{"formula": "elemental silicon", "case": "Zn on a lattice site adjacent to Ge on a lattice site (Zn_Si–Ge_Si), charge 0, spin 1, about Cs symmetry, nucleus: Si with 1 Zn at 2.33 Å and 3 Si at 2.34 Å, 3.98 Å from the atom with the most spin", "xc": "r2SCAN on HSE06 geometries", "remark": "the ground state is unsure", "Voronoi atomic spin population ρ [electrons]": 0.012}
{"formula": "4H-SiC", "sg": "P63mc", "case": "P on C's site next to a vacancy of C, 4H polytype, charge 0, spin 1/2, on the hexagonal site of C and the quasi-cubic site of C, about Cs symmetry, nucleus: Si with 2 C at 1.95 Å, 1 P at 2.26 Å and 1 Si at 2.37 Å, 2.83 Å from the atom with the most spin", "xc": "DD-PBE0 on HSE06 geometries", "remark": "this charge is never the stable one", "Voronoi atomic spin population ρ [electrons]": 0.113}